1. reaction Si₃H₈* → SiH₃SiH₂* + SiH₃* on Co/Si-terminated CoSi(100) precovered with 3.4 CH₂CHCH₂ per nm², surface cell area 1.17 nm²: RPBE//rev-vdW-DF2 (remark: the layer rearranges into a higher form than its reference, and a lower one may exist; the barrier may be far too high, as the path may not begin at the reactant's lowest pose; a lower path, on which other bonds change too, may exist) activation energy of the reverse reaction from the separately adsorbed products 2.48 eV
2. (101) face of α-cristobalite (SiO₂) bearing 4.9 single silanols (≡Si–OH) per square nanometre, reaction O-Sn(NMe2)3* + H2O2 → O-Sn(NMe2)2(OOH)* + HNMe2 (co-reactant's ligand exchange; following O-H* + Sn(NMe2)4 → O-Sn(NMe2)3* + HNMe2; the grafted Sn is bonded to one O of the surface), 1.63 nm² supercell: HSE06-D3(BJ)//r2SCAN+rVV10 calculated energy gap of the unreacted thin slab including surface states 4.55 eV, slab HOMO energy vs. vacuum before reaction -5.78 eV, lowest unoccupied orbital energy of the unreacted slab on the vacuum scale -1.24 eV, calculated E_LUMO − E_HOMO of the thin slab in the TS configuration (surface states counted) 4.62 eV, calculated gap between the highest occupied and lowest unoccupied levels of the reacted thin slab (surface states included, any gaseous product removed) 4.52 eV, position of the slab's highest filled level on the vacuum scale following the reaction and release of any volatile product -6.64 eV
3. amorphous gallium-zinc oxide (1:1 Ga:Zn), O atom (bonded to 1 Ga and 3 Zn; 3.32 Å from the defect) at an O vacancy (charge 0; the missing O was bonded to 1 Ga and 2 Zn; nearest metals Zn at 1.4 Å, Ga at 1.7 Å, Zn at 1.9 Å, Ga at 3.1 Å and Ga at 3.4 Å): LAK on r2SCAN geometries (remark: such values missed their lab check; a learned potential made the glass; the sign means little, as η is near 1) nuclear quadrupole coupling constant C_Q of ¹⁷O -2.15 MHz
4. the reaction MoOCl4* → MoOCl3* + Cl* on Mo(110) precovered with 8.0 Cl per nm², 1.12 nm² cell: harmonic transition-state theory on RPBE//rev-vdW-DF2 (remark: the layer rearranges into a higher form than its reference, and a lower one may exist; only an estimate, as no saddle converged) log10 of the reverse reaction rate per site in s⁻¹ at unit coverages and 300 °C 13.1
5. atomic N adsorbed on bare anatase TiO2(001), θ = 0.78 nm⁻²: RPBE-D3//r2SCAN+rVV10 (remark: not checked against measurements; the real surface's reconstruction is left out; the surface is metastable, as it has a lower form; a bond of the surface opens) adsorbate binding energy Eb (more negative = stronger binding) -2.95 eV, E(adsorbate/surface) − E(surface) − ½E(N₂) 2.11 eV
6. polar orthorhombic (Pca21) HfO₂ with La on 6.25% of the cation sites and V on 6.25% of the cation sites, zero stress, single Hf₂₈La₂V₂O₆₄ SQS cell, homogeneous polarization switching with polar and spacer layers interchanged: DFT (PBEsol) (remark: not checked against measurements) relative energy of the reversed state (initial state = 0, dopants not redistributed) 5.8 meV per formula unit, switched charge density along c divided by two (Ps) 44.6 μC/cm²
7. adsorbate-free AlN(10-10), neutral B atom on Al's site, 1.23 nm² surface cell: r2SCAN+rVV10 B Bader charge, top atomic layer 2.22 e, B Bader charge, second atomic layer 2.23 e, net atomic charge of B from Bader analysis, third layer 2.18 e, Bader charge of the B atom in the fourth atomic layer 2.19 e, Bader atomic charge of B in layer 6 2.18 e
8. cubic ScN [Fm-3m], brittle cleavage parallel to the (211) crystallographic plane, cleaved with a step, in-plane cell dimensions 6.36 × 7.79 Å: DFT (r2SCAN) (remark: not checked against measurements; may depend on the slab's thickness) relaxed W_sep (two-surface total, lowest-energy r2SCAN geometry found) 5.61 J/m^2
9. reaction Si2H6* → 2 SiH3* on Si-terminated IrSi(011) (axes b < a < c) precovered with 5.1 F per nm², surface cell area 1.57 nm²: harmonic transition-state theory on RPBE//rev-vdW-DF2 (remark: only an estimate, as no saddle converged; further bonds break past the saddle) log10 of the reverse reaction rate per site in s⁻¹ at unit coverages and 300 °C -9.7
10. a shorted capacitor of wurtzite Al0.86Sc0.14N (0001) between Ir(111) electrodes, 8 cation planes thick, ordered alloy with zigzag chains of the rarer cation, fcc Ir strained to fit the film, abrupt single-domain model: r2SCAN+rVV10 (remark: the same calculation in HSE06 missed its lab check) n-type SBH (polarization away from the interface) 2.24 eV, conduction-band offset from the electrode Fermi level (P toward the interface) 2.53 eV, φBp at the interface where P points from the electrode into the film 1.68 eV, Φp (P pointing toward the interface) 1.39 eV
11. strontium-doped R3m InGaZnO₄ with a dopant concentration of 1.4×10²¹ cm⁻³ (11.1% of the zinc sites), crystal with separate Ga and Zn layers, neutral dopants in a periodic supercell, undoped r2SCAN lattice parameters, without SOC: TASK on r2SCAN geometries (remark: not checked against measurements) CB velocity ratio (doped/undoped, corrected for zone folding, at the EF expected for 1 e⁻ per dopant) 1, spectral weight retained by the unfolded CB at the energy that one electron per dopant would fill it to 95 %, Sr contribution to the conduction band at the energy reached by filling it with one electron per dopant 0.3 %, host CB weight on the substitution site before doping (at EF for one electron per dopant) 0.8 %
12. zinc-blende GaP, substitutional Pt impurity at the Ga site: r2SCAN with HSE06 band edges (remark: such peaks were too low in GaN) luminescence peak if a centre of charge 0 captures an electron radiatively 1.21 eV
13. C substituting for O, with H added, near the a-HfO₂/a-InGaZnO₄ interface, in the amorphous InGaZnO₄, 1.0 Å away from interface 2: hybrid DFT (HSE06) (remark: one site in one model; one charge is only metastable; this method missed its lab check) Et − Ev (+1/0), a-InGaZnO₄ 4.19 eV
14. amorphous TeO2, reaction Te-O + H2O → Te-OH + H-O of one molecule with one Te-O bond, at one 2.02 Å bond picked as typical, with the attacked Te bonded to 4 O, and the leaving O to 2 Te at an angle of 119° to the bond: r2SCAN+rVV10 (remark: a learned potential made the glass; the attacked bond doesn't fully break) zero-point energy (ZPE) contribution to the transition state energy, referenced to the isolated molecule and the empty glass -0.02 eV, zero-point contribution to the energy of reaction (referenced to the isolated molecule and pristine glass) 0.10 eV
15. a-InGaZnO (In:Ga:Zn = 2:1:3), 10 O atoms (those within 4 Å of the defect) at interstitial H (charge -1; as H on metal; nearest metals In at 1.8 Å, Zn at 2.4 Å, Zn at 2.5 Å, In at 2.8 Å and Zn at 3.0 Å): DFT (r2SCAN) (remark: not checked against measurements; a learned potential made the glass; usually not the lowest form at this charge; without the cell's charged background, about 0.2 eV higher per unit of positive charge) average initial-state O 1s BE shift vs. the same atoms in the defect-free cell -0.08 eV
16. mono-I-terminated Ge(100)-(2×1) (one I bonded to each dimer atom), etch step Cl2(g) → Cl (on a further I) + Cl (on the site's own Ge), with none of the surface's bonds parted, and I-I formed (the first reaction of Cl2 near the Ge-Ge dimer bond of (*Ge)2(*GeI)GeI), 1.28 nm² surface cell: transition-state theory on r2SCAN+rVV10 (remark: this method missed its lab check on barriers; a lower path may exist; another bond may react more easily) base-10 logarithm of the forward rate per unoccupied site in s⁻¹, from the gas at 1 Torr, 25 °C -11.7, base-10 logarithm of the forward rate per unoccupied site in s⁻¹, from the gas at 1 Torr, 250 °C -5.9, base-10 logarithm of the forward rate per unoccupied site in s⁻¹, from the gas at 1 Torr, 600 °C -2.7, log10 of the first-order rate constant in s⁻¹ for reaction of the adsorbed reactant at 25 °C -5.9, log10 of the first-order rate constant in s⁻¹ for reaction of the adsorbed reactant at 250 °C 1.5, log10 of the first-order rate constant in s⁻¹ for reaction of the adsorbed reactant at 600 °C 5.4
17. breakup of surface-bound HCOOH into adsorbed HCO and OH fragments on the (0001) face of ruthenium already carrying 2.0 CH₂CHCHCH₂ per square nanometer, surface cell area 1.02 nm²: optB88-vdW//rev-vdW-DF2 (remark: the same calculation in rev-vdW-DF2 missed its lab check on clean surfaces' barriers; any barrier to entering the layer is left out) ETS − E(gas-phase reactant) -0.61 eV
18. first intermediate in the aqueous cleavage of the Ga-N bond of Ga(OH)2(H2O)-NHGa(OH)2(H2O) (a cluster model of GaN) by two HF, 3 further explicit waters, etchant at 1 mol/L, its parts already together, a path on which the metal first binds the new group; at this point: with the bond whole and a new group other than water on the metal: B3LYP-D4/C-PCM angle between the newly formed bond and the leaving-group bond 121 degrees
19. a-InGaZnO (In:Ga:Zn = 3:1:2), O atom (bonded to 2 In and 2 Ga; 3.72 Å from the defect) at an O vacancy holding two H (charge +2; as one H on metal and a hydroxyl; the missing O was bonded to 4 In; nearest metals In at 2.1 Å, In at 2.3 Å, In at 2.3 Å, In at 2.6 Å and Ga at 3.5 Å): DFT (r2SCAN) (remark: such values missed their lab check; a learned potential made the glass) nuclear quadrupole coupling constant C_Q of ¹⁷O 3.56 MHz, quadrupole asymmetry parameter η 0.46
20. PF₃(ads) on Ni₂Al₃(10-11) with Al termination: optB88-vdW//rev-vdW-DF2 (remark: the same calculation in rev-vdW-DF2 missed its lab check; an adsorbate has partly split; some starts fell apart, so it may be short-lived) adsorption energy ΔE_ads (exothermic negative) -1.91 eV, formation energy relative to HF(g), PH₃(g) and H₂(g) -3.45 eV
21. corundum (Al₂O₃), defect pair of a substitutional Y impurity at the Al site and a vacancy on the O sublattice, charge -1, spin 1/2, about C1 symmetry, nucleus: Al with 5 O at 1.87 to 2.05 Å, 3.03 Å from the atom with the most spin: r2SCAN on HSE06 geometries (remark: the isotropic part lacks core polarization) ²⁷Al isotropic hyperfine coupling constant -99.8 MHz, ²⁷Al anisotropic hyperfine constant b (A∥ = a + 2b) -4.04 MHz
22. SiH₂I at Si-terminated WSi₂(112) (tetragonal polymorph) precovered by 4.8 CH₃ per nm², surface cell area 1.24 nm²: RPBE//rev-vdW-DF2 (remark: the same calculation in rev-vdW-DF2 missed its lab check on clean surfaces; the surface itself rearranges; an adsorbed state may be short-lived) ΔE_ads relative to the clean surface (positive = weaker adsorption) 1.29 eV
23. (111) face of bare rhodium, ordered monolayer of the carboxylic acid C13H10O2 (R-COOH → RCOO* + ½ H2, R = biphenyl-4-yl), 4.02 molecules/nm², 2 per cell: rev-vdW-DF2 (remark: not checked against measurements) SAM formation energy per molecule vs the unfunctionalized surface and gas-phase precursor (negative if exothermic) -1.50 eV, energy change per unit area on reaction of the gas with the uncoated surface (negative if energy is released) -6.0 eV/nm², work function of the unfunctionalized surface 5.45 eV
24. clean (111) surface of palladium, surface Pd atom (bonded to 9 Pd, and to C of the adsorbate; 0.2 Å above the adsorbate-free surface's top heavy atom) beside the adsorbed product of the step AlMe3 → AlMe2* + Me*, θ = 0.95 nm⁻²: RPBE ΔSCF on r2SCAN+rVV10 geometries (remark: its lab check passed, but had no case like this; the product may have lower forms) Pd 3d5/2 core-level binding energy relative to EF (calibrated against one experimental peak) 335.79 eV, Pd 3d5/2 chemical shift referenced to the substrate's own Pd 3d5/2 line 0.70 eV
25. amorphous In_5Ta_1O_x: hybrid DFT (HSE06) (remark: a learned potential made the glass; not checked against measurements) mean me* 0.294 m_0
26. OH-covered a-HfO₂ (6.7 per nm²), recoil ejection of Hf(OH) from the surface, E_recoil = 21.96 eV applied to Hf(OH) as a whole along the outward surface normal, 5 Hf-O surface bonds, Hf 3.64 Å below the topmost atom, 1.19 nm² cell, 0 K, single trajectory, desorbing fragment = kicked atoms and any ligands dragged along, minus those lost: r2SCAN molecular dynamics (remark: may be off, as the trajectory didn't conserve energy well; a learned potential made the glass) kinetic energy of the departing fragment along the surface normal at t = 102.57 fs 5.76 eV, kinetic energy of the departing fragment along the surface normal at t = 124.96 fs 4.94 eV, kinetic energy of the departing fragment along the surface normal at t = 147.2 fs 4.63 eV, kinetic energy of the departing fragment along the surface normal at t = 171.47 fs 3.92 eV, kinetic energy of the departing fragment along the surface normal at t = 198.63 fs 3.25 eV, kinetic energy of the departing fragment along the surface normal at t = 227.11 fs 2.71 eV
27. hexagonal La2O3 [P-3m1], Co on La's site, net spin 3 μB at charge -1 and 2 μB at charge -2, in a metastable form at charge -2: HISS (remark: it has rearranged away from the named sites; one vibration describes it poorly; the host also self-traps holes; such values missed their lab check) full width at half maximum of the emission band at 0 K for hole capture at charge -2 0.41 eV
28. V_N defect in the interface region of Al₂SiO₅ on GaN(0001), 6.1 Å inside GaN from its N-polar (000-1) interface with Al₂SiO₅ (interface 2), bonded to 4 Ga: DFT (r2SCAN) (remark: one site in one model; not converged with the cell's size; an unsure charge correction; the same calculation in HSE06 missed its lab check) (+3/+1) charge transition level above the VBM of GaN 0.32 eV
29. wurtzite GaN, defect pair of a substitutional F impurity at the N site and a substitutional Fe impurity at the Ga site, charge +2, spin 5/2, about Cs symmetry, nucleus: N with 1 Fe at 1.91 Å and 3 Ga at 1.95 to 1.97 Å, 1.91 Å from the atom with the most spin, mean of 2 alike: hybrid DFT (HSE06) PAW-sphere p spin population of the atom 0.123 electrons
30. the transition state of the gas-phase silylation Hf(N(CH3)2)4 + SiH2Cl2 → Hf(N(CH3)2)3(SiHCl2) + HN(CH3)2, singlet path, step 1 of 2: ωB97X-D3(BJ) H–N distance (bond formed in the reaction) 1.31 Å, Mayer bond order of the new H–N bond made by the reaction 0.32
31. lone cobalt atom on iridium (111) carrying 25% of a monolayer of oxygen: DFT (PBEsol) (remark: the same calculation in r2SCAN+rVV10 missed its lab check on metal adatoms; the adatom is metastable, as it's lower once it enters or rearranges the surface; functionals disagree on its spin; the added element's arrangement is assumed) atomic adsorption energy with respect to the isolated atom (negative means binding) -4.638 eV
32. the reaction Ta(CH3)2(NH)Cl2* + H* → Ta(CH3)(NH)Cl2* + CH4* on N-terminated ε-TaN(10-11): harmonic transition-state theory on optB88-vdW//rev-vdW-DF2 (remark: the same calculation in rev-vdW-DF2 missed its lab check on barriers; a lower path, on which other bonds change too, may exist; the barrier may be far too high, as the path may not begin at the reactant's lowest pose) log10 of the forward rate constant in s⁻¹ at 200 °C, per site at unit coverages -9.4, log10 of the forward rate constant in s⁻¹ at 300 °C, per site at unit coverages -5.4, log10 of the forward rate constant in s⁻¹ at 400 °C, per site at unit coverages -2.6